| compound | space group | system | functional | remark | result |
|---|---|---|---|---|---|
| HCHO adsorbed on the clean Co(0001) surface | - | non-dissociative adsorption, θ = 1.19 nm⁻² | RPBE | the same calculation in r2SCAN+rVV10 missed its lab check | adsorption energy (negative if bound) -0.34 eV |
| third transition state in the aqueous cleavage of the Si-Ge bond of SiHF2-GeH3 (a cluster model of SiGe) by F⁻ | - | 3 further explicit waters, etchant at 1 mol/L, associative path; at this point: Si-Ge breaks | B3LYP-D4/C-PCM | - | Si-Ge distance (bond to the leaving group) 3.303 Å; magnitude of the imaginary frequency 61 cm-1 |
| bare C54-TiSi2(001) | - | reaction Mo(cht)(CO)3 → Mo(cht)(CO)2* + CO* (Mo(cht)(CO)3 = tricarbonyl(cycloheptatriene)molybdenum), 1.57 nm² cell, gas at 10 Pa | transition-state theory on rev-vdW-DF2//r²SCAN+rVV10 | this method missed its lab check on sticking probabilities; a lower, reacted state exists; a structure isn't fully relaxed; its electronic state is in doubt; other bonds change too; the slab has a lower form | log10 of the reverse rate constant in s⁻¹ (250 °C) 9.7 |
| Si2N2O | Cmc21 | C on N's site, in its lowest form at each charge | DD-r²SCAN | not checked against measurements | lowest principal value of the elastic dipole (positive if it expands the crystal) (charge -1, Fermi level at the valence band top) 3.3 eV; middle principal value of the elastic dipole (positive if it expands the crystal) (charge -1, Fermi level at the valence band top) 7.5 eV; highest principal value of the elastic dipole (positive if it expands the crystal) (charge -1, Fermi level at the valence band top) 9.4 eV |
| Sc-doped polar orthorhombic ZrO2 (Pca2₁) with Sc on 6.25% of cation sites and charge-compensating vacancies on 1.56% of O sites | - | (111) film with εxx = εyy = 0% in the film plane, one quasirandom Zr30Sc2O63 supercell, monodomain, index 1 for the long axis, index 3 for the polarization direction relative to fluorite | r²SCAN+rVV10 | not checked against measurements | piezoelectric constant d33,f of a clamped film (along its normal) -1.50 pm/V |
| isolated system of one neutral strontium atom and one neutral tantalum atom | - | lowest-energy state found, μ > 0 for Ta(δ+) polarity | scalar-relativistic r²SCAN | - | dipole moment (0.8 Å apart) -1.54 D; dipole moment (0.9 Å apart) -0.66 D; dipole moment (1 Å apart) -0.81 D; dipole moment (1.1 Å apart) -0.55 D; dipole moment (1.2 Å apart) -0.40 D; dipole moment (1.3 Å apart) -0.49 D |
| bare Mo(110) slab | - | reaction [S]* + Mo(CO)6 → [S]Mo(CO)5* + CO at a full inhibitor layer of hexanethiol (bound by HexSH → C6H13* + S* + ½ H2; 2.6 per nm²), 10 Pa gas pressure, 1.54 nm² cell | transition-state theory on rev-vdW-DF2//r²SCAN+rVV10 | not checked against measurements; an unconfirmed saddle; with estimated vibrations | log10 of the rate constant of the reaction from the adsorbed state in s⁻¹ (250 °C) 1.3 |
| ZrSiO4 | I41/amd | N on O's site, charge -1, atom: O with 1 Si at 1.64 Å and 2 Zr at 2.08 to 2.32 Å, 2.5 Å from the defect | HSE06 ΔSCF on r²SCAN geometries | such values missed their lab check | core-level O 1s binding-energy shift (relative to the perfect crystal) -0.66 eV |